Simulation summary

DFT-PBE run on In3Al3P4As2 [Cm] finished: calculated bandgap = 1.18 eV